Calculated properties

formula	space group	theory	conduction-band effective mass [mₑ]
AlSiSbN4	R3	HSE06	0.40